{"formula": "LaVP₂", "sg": "#35", "xc": "r²SCAN+rVV10", "max. atomic moment [μ_B]": 0.38, "spontaneous magnetization [T]": 0.00, "magnitude of the spin polarization at the Fermi level [%]": 5}
{"formula": "TiCoNi₂Sb₄", "sg": "#164", "xc": "r²SCAN+rVV10", "remark": "the magnetic order is undecided", "max. atomic moment [μ_B]": 0.33, "spontaneous magnetization [T]": 0.00, "magnitude of the spin polarization at the Fermi level [%]": 0.00, "energy advantage of parallel spin alignment over the best alternative arrangement [meV per magnetic atom]": -2}
{"formula": "ZrMo₂O₅", "sg": "#2", "xc": "r2SCAN meta-GGA", "max. atomic moment [μ_B]": 0.26, "spontaneous magnetization [T]": 0.00, "magnitude of the spin polarization at the Fermi level [%]": 1}
{"formula": "Ca₃NbO₆", "sg": "#148", "xc": "r2SCAN meta-GGA", "remark": "the magnetic order is undecided", "max. atomic moment [μ_B]": 0.18, "spontaneous magnetization [T]": 0.08, "magnitude of the spin polarization at the Fermi level [%]": 100, "energy advantage of parallel spin alignment over the best alternative arrangement [meV per magnetic atom]": 3}
{"formula": "Li₃MgNi₃RuO₈", "sg": "#3", "xc": "r²SCAN+U", "max. atomic moment [μ_B]": 1.67, "spontaneous magnetization [T]": 0.00, "energy advantage of parallel spin alignment over the best alternative arrangement [meV per magnetic atom]": -48}
{"formula": "Cu₂Zn₂MnSnO₆", "sg": "#6", "xc": "r²SCAN+U", "max. atomic moment [μ_B]": 4.24, "spontaneous magnetization [T]": 0.00, "energy advantage of parallel spin alignment over the best alternative arrangement [meV per magnetic atom]": -3}
{"formula": "K₈Ti₉Te₁₈", "sg": "#8", "xc": "r²SCAN+rVV10", "remark": "the magnetic order is undecided", "max. atomic moment [μ_B]": 0.92, "spontaneous magnetization [T]": 0.09, "magnitude of the spin polarization at the Fermi level [%]": 100, "energy advantage of parallel spin alignment over the best alternative arrangement [meV per magnetic atom]": 0.0}
{"formula": "Mg₂ZrAu", "sg": "#123", "xc": "r2SCAN meta-GGA", "remark": "the magnetic order is undecided", "max. atomic moment [μ_B]": 0.52, "spontaneous magnetization [T]": 0.00, "magnitude of the spin polarization at the Fermi level [%]": 0.00, "energy advantage of parallel spin alignment over the best alternative arrangement [meV per magnetic atom]": -2}